Simulation summary

According to r2SCAN meta-GGA, Ge impurity at the Σ5 (210)[001] symmetric tilt grain boundary in face-centered cubic Cu (substitutional at a Cu site 2.6 Å from the GB plane, one solute per 0.86 nm²) (remark: this method missed its lab check) has a segregation energy relative to a substitutional site in bulk Cu (negative = favorable segregation) of -0.04 eV.